1. 2H-barium nickelate (P6$_{3}$/mmc): r2SCAN for the defects, against the other code's G0W0 band edges n-type doping limit below G0W0's conduction-band bottom -0.08 eV
2. yttrium ruthenate pyrochlore, $\mathrm{Zn_{i}}$ defect: r²SCAN (remark: may include the filling of a band) binding energy of one added Zn atom -1.98 eV, voltage for one added Zn atom -0.99 V